Calculated properties

r2SCAN ΔSCF on r2SCAN+rVV10 geometries predicts that an N atom (bonded to 2 C and Hf; one of 3 alike) of intact adsorbed Hf(NEtMe)4 on fluorinated monoclinic HfO2(-111), with 18.3 F per nm² (coverage 0.76 per nm²) (remark: not checked against measurements; the surface is metastable, as it has a lower form; a bond of the surface opens) has a ΔBE(N 1s) relative to N bonded to 2 C and 1 Hf in Hf(NEtMe)4(g) of 0.96 eV, a ΔBE_initial-state(N 1s) vs. N bonded to 2 C and Hf in Hf(NEtMe)4(g) of 1.77 eV and a final-state contribution to the N 1s core-level shift relative to N bonded to 2 C and Hf in gas-phase Hf(NEtMe)4 of -0.81 eV.
DFT-PBEsol predicts that the band of the O-H stretch of weakly hydrogen-bonded OH bonded to Si (3 modes per cell) at the reacting site after the step O-SiMe3* + Al2Me6 → O-Al2Me5* + SiMe4 (earlier: SiMe3(NMe2) binds at O-H and loses NMe2 as HNMe2) on (101)-oriented alpha-cristobalite SiO₂ with 4.9 Q3 Si-OH surface sites per nm² (computational cell 1.6 nm² in area) (remark: not checked against measurements; the product may have lower forms) has an infrared intensity per cell for polarization perpendicular to the surface of 290 km/mol.